Computed values

formula; case; theory; remark; result
a-SiO2 slab with 4.1 surface OH per nm²; reaction O-H* + InMe3 → O-InMe2* + CH4 (InMe3 = trimethylindium), slab cell with a surface area of 1.45 nm²; ωB97M-V//r2SCAN+rVV10 with a CCSD(T) cluster correction; "r2SCAN+rVV10 missed its lab check on barriers; one patch of a glass that a learned potential made; the slab has a lower form"; ΔETS (vs. separated reactants) -0.39 eV
amorphous Si3N4 with 4.3 NH2 and 4.3 NH per 100 Å² of surface; "reaction [CH3O3S]* + MoO2Cl2 → Cl* + [CH3O3S]MoO2Cl at a full inhibitor layer of methanesulfonic acid (bound by MeSO3H + NH2* → CH3SO3* + NH3; 3.4 per nm²), less one molecule per cell,, slab cell with a surface area of 1.16 nm²"; r2SCAN+rVV10; "not checked against measurements; its edge-sharing tetrahedra may be unusually reactive; one patch of a glass that a learned potential made; the slab has a lower form"; "ΔETS (vs. separated reactants) 1.38 eV; transition-state energy relative to the adsorbed state 2.42 eV; reaction energy before product desorption, relative to the separated reactants -0.24 eV; net reaction energy with reactants and products at infinite separation 0.87 eV"
clean Ru(0001) surface; "reaction Ta(NMe2)5 → C10H29N5Ta* + H* (by C-H scission; Ta(NMe2)5 = pentakis(dimethylamido)tantalum) at a full inhibitor layer of acetylacetone (enol) (bound by Hacac → C5H7O2* + ½ H2; 2.5 per nm²), less one molecule per cell,, slab cell with a surface area of 1.57 nm²"; r2SCAN+rVV10; not checked against measurements; "ΔETS (vs. separated reactants) -0.36 eV; transition-state energy relative to the adsorbed state 0.81 eV; ΔETS, inhibited minus uninhibited surface, each at its best site 1.78 eV"
amorphous Al2O3 with 7.2 OH per nm²; reaction MoOF4 → MoOF3* + F* (with one of the surface's OH pulled off it and onto the Mo), 1.11 nm² cell; rev-vdW-DF2//r2SCAN+rVV10; "r2SCAN+rVV10 missed its lab check on barriers; one patch of a glass that a learned potential made; the slab has a lower form"; ΔETS (vs. separated reactants) -0.44 eV
clean W(110) surface; "reaction Mo(PhEt)2 → C16H19Mo* + H* (by C-H scission; Mo(PhEt)2 = bis(ethylbenzene)molybdenum) at a full inhibitor layer of bis(dimethylamino)dimethylsilane (bound by SiMe2(NMe2)2 → SiC4H12N* + C2H6N*; 1.3 per nm²), less one molecule per cell,, slab cell with a surface area of 1.48 nm²"; rev-vdW-DF2//r2SCAN+rVV10; "not checked against measurements; a structure isn't fully relaxed"; "ΔETS (vs. separated reactants) -1.90 eV; ΔETS, inhibited minus uninhibited surface, each at its best site 1.35 eV; reaction energy before product desorption, relative to the separated reactants -2.92 eV"